Computed values

Crystal; Symmetry; Case; Method; Remark; Result
gas-phase reaction Bi(SiH3)Cl2 → BiCl2 + SiH3; -; -; r²SCAN-D4//PBE0-D3(BJ); not checked against measurements; bond dissociation enthalpy at 298 K 184.6 kJ/mol
hydroxylated rutile SnO2(110), with 4.7 terminal OH and 4.7 bridging OH per nm²; -; "reaction O-H* + O-InMe2* → (O)2InMe* + CH4 (later ligand exchange; following O-H* + InMe3 → O-InMe2* + CH4; the grafted In is bonded to one O and one OH of the surface), 1.29 nm² cell"; r²SCAN+rVV10; sensitive to the slab's thickness; "change in activation barrier due to zero-point energy -0.16 eV; zero-point energy correction to the reaction energy to the separated products -0.09 eV"
bare Ru(0001); -; "reaction [C5H9O2]* + HfCl4 → Cl* + [C5H9O2]HfCl3* at a full inhibitor layer of pivalic acid (bound by tBuCOOH → C5H9O2* + ½ H2; 3.8 per nm²), less one molecule per cell,, 1.57 nm² cell, gas at 10 Pa"; transition-state theory on r²SCAN+rVV10; "not checked against measurements; an upper limit; other bonds change too; with estimated vibrations"; "log₁₀ of the net reaction rate per surface site (s⁻¹) at 150 °C, side reactions ignored 4.2; log₁₀ of the net reaction rate per surface site (s⁻¹) at 250 °C, side reactions ignored 4.1; log₁₀ of the net reaction rate per surface site (s⁻¹) at 350 °C, side reactions ignored 4.1"
gas-phase dissociative electron attachment e⁻ + Mo(O)EtCl → MoEtCl + O⁻; -; -; PBE0-D3(BJ)//ωB97X-D3(BJ); "not checked against measurements; a ground state's spin is unsure"; reaction threshold energy from thermochemistry at 0 K 4.63 eV
otherwise H-passivated Si(001)-2×1 surface; -; "reaction Si2H6(g) → SiH3* + SiH3* (dissociative adsorption; SiH3 goes to the Ge atom and SiH3 to the Si atom) at neighbouring atoms of two dimers in one row (bare Si and bare Ge), 2.36 nm² simulation cell"; rev-vdW-DF2//r²SCAN+rVV10; r2SCAN+rVV10 missed its lab check on barriers; "activation barrier from the adsorbed state 0.38 eV; ΔE‡ measured from the infinitely separated reactants -0.29 eV; reverse barrier height Eb,rev 2.22 eV; overall reaction barrier, maximum energy rise from any state to a subsequent state 0.38 eV"
a-C:H (36 at.% H, C96H54); -; one N2 molecule, bottleneck in one amorphous cell, ringed by 21 C atoms, centred 1.34 Å from the closest atom of the unperturbed matrix, shortest contact d(N–H) = 2.03 Å; transition-state theory on r²SCAN+rVV10; "not checked against measurements; the glass is a bond-switching model; for the intact gas, which may also react with the glass; uncertain by an order of magnitude or more; a real film may be far more permeable"; "log10 of that cell's dilute-gas permeability in mol/(m s Pa) at 25 °C -39.3; log10 of that cell's dilute-gas permeability in mol/(m s Pa) at 200 °C -30.4; log10 of that cell's dilute-gas permeability in mol/(m s Pa) at 400 °C -25.8"
single Cd atom on freestanding 1H-WS2 monolayer with one S vacancy in the top S layer; -; -; r²SCAN+rVV10; this method missed its lab check; "depth of the deepest binding site below the free-atom energy (positive if bound) 0.33 eV; energy at the top of the pass-through barrier, relative to the atom far from the sheet 6.51 eV; adsorption energy at the most stable site relative to bulk Cd, negative if more stable than the bulk 1.00 eV; energy relative to bulk Cd at the transition state for passing through 7.84 eV; energy of the most strongly bound site measured from the adatom state on the pristine sheet -0.11 eV; energy relative to an adatom on the pristine sheet at the transition state for passing through 6.73 eV"
interstitial O in amorphous Ga-Zn oxide (Ga:Zn = 2:1); -; at a site where it rests at charge 0 as a peroxide ion, with O bonded to Ga at 1.94 Å, Ga at 1.96 Å, and O bonded to Ga at 1.89 Å, Zn at 2.33 Å, Fermi level at the conduction band minimum, against ½O2; HSE06; "a learned potential made the glass; not checked against measurements, and a related check on crystals missed; a single hole may be bound too weakly; one site in one model"; defect formation energy, q = -1 -0.73 eV
the aqueous cleavage of the Si-Si bond of Si(SiH3)F2-SiH3 (a cluster model of silicon) by HF with H3O⁺; -; 3 further explicit waters, etchant at 1 mol/L, its parts already together, an alternative to the lowest path found, direct path with no adduct; r²SCAN-D4/SMD//B3LYP-D4; this method missed its lab check; free energy of activation ΔG_act (25 °C, max. rise from reactants or any prior minimum) 115.8 kJ/mol
isolated slab with 4 metal-atom layers built from bulk ferroelectric Pca21 ZrO2 in the (101) orientation; -; polar axis along c, 3 H2O adsorbed on each surface and 1 H⁺ transferred from the positive to the negative surface per 37 Å² cell; one-shot HSE06 on r²SCAN+rVV10 orbitals and geometries; "not checked against measurements; sensitive to the arrangement of H"; ionization potential change ΔI compared with the bare slab (bulk valence band top to vacuum level, both faces averaged) -0.60 eV
rutile-phase TiO2; -; coherent (001) epitaxy on WO2, no misfit relaxation, film symmetry I-4; r²SCAN+rVV10; not checked against measurements; "⟨Ti–X⟩ bond length 1.919 Å; shortest Ti bond length 1.831 Å; ECoN(Ti) 4.8; maximum titanium offset with respect to its site in the ideal structure 0.27 Å; maximum oxygen offset with respect to its site in the ideal structure 0.10 Å"
monoclinic HfO2; -; native Hf interstitial (Hf_i), charge +3, spin 1/2, about C1 symmetry, nucleus: O with 4 Hf at 2.03 to 2.29 Å, 4.29 Å from the atom with the most spin; HSE06; -; "¹⁷O principal hyperfine coupling constant (smallest in magnitude) 2.09 MHz; intermediate-magnitude principal value of the ¹⁷O hyperfine tensor 2.51 MHz; largest-magnitude principal value of the ¹⁷O hyperfine tensor -7.53 MHz; core contribution to the ¹⁷O Fermi contact term 2.00 MHz"
amorphous InGaZnO4; -; "O atom (neighbours Ga at 1.90 Å (which has 3 O), Zn at 2.03 Å (4 O), In at 2.18 Å (6 O), In at 2.64 Å (6 O); 2.86 Å from the defect) at an O vacancy (charge +1; the missing O was bonded to 1 Ga and 2 Zn; nearest metals Ga at 1.7 Å, Zn at 2.1 Å, Zn at 2.4 Å, Ga at 3.2 Å and Ga at 3.4 Å)"; LAK on r²SCAN geometries; "a learned potential made the glass; it may ionize in a larger cell; this form is never the stable one in HSE06"; "s-orbital spin population in the atom's PAW sphere 0.010 electrons; p component of the local spin magnetization in the PAW sphere 0.047 electrons"
sphalerite ZnTe; -; Zn-site Fe (Fe_Zn), atoms exchanged with reservoirs of the pure elements; r²SCAN+rVV10 with HSE06 band edges; not checked against measurements; "formation energy for EF in the middle of the band gap 1.30 eV; lowest-formation-energy charge state at midgap 0.00 e"
a shorted capacitor of wurtzite Al0.75Y0.25N (0001) between N-ended TaN(111) electrodes; -; 8 cation planes thick, ordered alloy with zigzag chains of the rarer cation, rock-salt TaN strained to fit the film, abrupt single-domain model; LDA on r²SCAN+rVV10 geometries; "the same calculation in r2SCAN+rVV10 missed its lab check; the electrode is strained by up to 7.8%; an electrode reconstructed; includes any change in the interface's bonding"; change in electron Schottky barrier height on polarization reversal (P away from minus toward the electrode) -0.26 eV
gaseous PF2Cl; -; name: chlorodifluorophosphine; ωB97X-D3(BJ); -; "vibrational wavenumber in the harmonic approximation (mode 1 out of 6, lowest first) 259 cm⁻¹; vibrational wavenumber in the harmonic approximation (mode 2 out of 6, lowest first) 303 cm⁻¹; vibrational wavenumber in the harmonic approximation (mode 3 out of 6, lowest first) 412 cm⁻¹; vibrational wavenumber in the harmonic approximation (mode 4 out of 6, lowest first) 554 cm⁻¹; vibrational wavenumber in the harmonic approximation (mode 5 out of 6, lowest first) 861 cm⁻¹; vibrational wavenumber in the harmonic approximation (mode 6 out of 6, lowest first) 876 cm⁻¹"
gaseous SiMe3(OMe); -; name: methoxytrimethylsilane; ωB97M-V//ωB97X-D3(BJ); -; energy change of the cation on relaxation from the neutral geometry -0.54 eV
gas-phase reaction InMe2(NEt2) → InMe2 + NEt2; -; -; ωB97M-V//PBE0-D3(BJ); not checked against measurements; "bond dissociation enthalpy at 298 K 259.5 kJ/mol; G(products) − G(reactants) at 298 K and 1 bar 203 kJ/mol; G(products) − G(reactants) at 500 K and 1 bar 163 kJ/mol; G(products) − G(reactants) at 700 K and 1 bar 123 kJ/mol"
Ni5Al3; Cmmm; off-center substitutional O at the Al site, Al 2b site, a < b; r²SCAN + defect scattering theory; not checked against measurements; "isotropic average of the dilute-limit defect resistivity per at.% 36.9 μΩ cm per at.%; a-axis residual resistivity per atomic percent in the dilute limit 29.1 μΩ cm per at.%; specific residual resistivity along the b axis (dilute limit) 52.0 μΩ cm per at.%; c-axis residual resistivity per atomic percent in the dilute limit 29.5 μΩ cm per at.%"
β-Si3N4; P6_3/m; N-site C adjacent to Si-site C (C_N–C_Si), charge +2, spin 1/2, on the N site with 3 Si at a mean 1.73 Å, about Cs symmetry, nucleus: Si with 4 N at 1.71 to 1.80 Å, 4.1 Å from the atom with the most spin, mean of 2 alike; HSE06; the isotropic part lacks core polarization; "A_iso(²⁹Si) -10.4 MHz; ²⁹Si dipolar hyperfine coupling T (A∥ = a_iso + 2T) -1.29 MHz"
α-quartz SiO2; P3_221; Si-site B adjacent to interstitial H (B_Si–H_i), net magnetization 1 μB (q = +1), 0 μB (q = 0); HISS; "from an extrapolated curve; such values missed their lab check"; lattice relaxation energy in charge state +1, starting from the relaxed structure of charge state 0 1.66 eV
polar orthorhombic (space group No. 29) ZrO2 with Sn on 6.25% of cation sites and uncompensated V_O on 1.56% of the O sublattice; -; fully relaxed, single Zr30Sn2O63 SQS; r²SCAN+rVV10; -; "density (ρ) 6.082 g/cm3; effective IR-active phonon frequency 299 cm⁻¹"
amorphous indium gallium zinc oxide with an atomic ratio of In:Ga:Zn = 3:2:1; -; "In atom (bonded to 5 O; 3.87 Å from the defect) at an O vacancy (charge 0; the missing O was bonded to 2 In and 1 Ga; nearest metals In at 1.7 Å, In at 1.8 Å, Ga at 2.4 Å, In at 3.0 Å and Ga at 3.4 Å)"; r2SCAN; "such values missed their lab check, which had only other elements; a learned potential made the glass"; "¹¹⁵In NQCC (C_Q) 168 MHz; quadrupolar asymmetry 0.30"
cleavage of hydrogen from surface-bound CH3NC(CH2)N, with CH2NC(CH2)N and H both staying adsorbed, on NiSi2(111) terminated by silicon; -; -; r²SCAN+rVV10//rev-vdW-DF2; not checked against measurements; surface reaction energy ΔE, each adsorbate in its own cell 0.44 eV
gas-phase dissociative electron attachment e⁻ + InMe2(O2CH) → InMe(O2CH)⁻ + CH3; -; -; CCSD(T)//ωB97X-D3(BJ); not checked against measurements; reaction threshold energy from thermochemistry at 0 K 0.87 eV
interfacial Pd in the Cu(111)/Si3N4(0001) coincidence interface (beta polymorph of Si3N4); -; 1 solute per 0.50 nm², 9:1 surface unit cell match, twist angle 0°, Si3N4 strain -0.3% and -0.3%; RPBE; "not checked against measurements; an idealized interface, with no sites tried inside the Si3N4"; segregation energy at the most stable site, relative to a substitutional site in bulk Cu (negative = favorable segregation) -0.14 eV
the gas-phase dissociation AlMeBr⁺ → AlMe + Br⁺; -; -; ωB97M-V//ωB97X-D3(BJ); not checked against measurements; ΔE_diss(0 K) 7.73 eV
bare (111) face of copper; -; "reaction [C6H6N]* + Hf(OiPr)4 → OiPr* + [C6H6N]Hf(OiPr)3 (Hf(OiPr)4 = tetraisopropoxohafnium) at a full inhibitor layer of aniline (bound by aniline → C6H6N* + ½ H2; 5.4 per nm²), cell footprint 1.48 nm², gas pressure set to 10 Pa"; transition-state theory on rev-vdW-DF2//r²SCAN+rVV10; "not checked against measurements; a surface atom is drawn up, over an unknown barrier; an inhibitor lifts off the surface, over an unknown barrier; an unconfirmed saddle; with estimated vibrations"; "Arrhenius parameter Ea for the rate constant from the adsorbed state at 250 °C 1.72 eV; common logarithm of the forward reaction rate coefficient (per second, from the adsorbed state) at 250 °C -4.7; log10 kr (reverse reaction, kr in s⁻¹) at 250 °C 8.9; log10 of the reaction probability per surface collision at 250 °C -22.4"
thermal ALD of Ir on Ir(111) from Ir(Me-amd)(CO)2, then Zn(C2H5)2; -; doses: 10 Pa for 2 s then 100 Pa for 10 s, with 5 s purges, Me-amd: N,N'-dimethylacetamidinate; a mean-field microkinetic model on r²SCAN+rVV10//rev-vdW-DF2 (worse than guessing on published processes); "this model missed its lab check; the model has no sink for the precursor's carbon, so any that stays limits growth; the cycles deposit an excess of the co-reactant's metal, with solid C favoured; the co-reactant alone keeps depositing its own metal"; net Ir gain per ALD cycle at a substrate temperature of 100 °C 0.00 atoms/nm²
argutite (GeO2); -; Ge-site As adjacent to O-site F (As_Ge–F_O), charge 0, atom: F with 2 Ge at 1.90 to 1.94 Å, 1 As at 2.31 Å and 2 O at 2.44 to 2.45 Å, part of the defect; HSE06 ΔSCF on r²SCAN geometries; such values missed their lab check, which had only other elements; F 1s core-level shift with respect to F_O in the +1 charge state -1.11 eV
SiMe3(OMe) adsorbed on Si(100)-(2×1), with one H on each dimer atom; -; not dissociated, surface concentration 0.85E14 cm-2; RPA+rSE@PBEsol//r²SCAN+rVV10; not checked against measurements; adsorption energy (negative if bound) -0.34 eV
amorphous indium-zinc oxide (1:2 In:Zn); -; "In atom (neighbours O at 2.10, 2.16, 2.20 and 2.37 Å; nearest metal Zn at 2.94 Å; 1.84 Å from the defect) with the most spin in its sphere at an O vacancy (charge +1; the missing O was bonded to 2 In and 2 Zn; nearest metals In at 1.8 Å, Zn at 2.0 Å, In at 2.6 Å, Zn at 3.0 Å and Zn at 3.0 Å)"; r2SCAN; "a learned potential made the glass; this form is never the stable one in HSE06"; "s-orbital spin population in the atom's PAW sphere 0.087 electrons; p component of the local spin magnetization in the PAW sphere 0.075 electrons; d component of the site-projected spin magnetisation (PAW sphere) 0.008 electrons"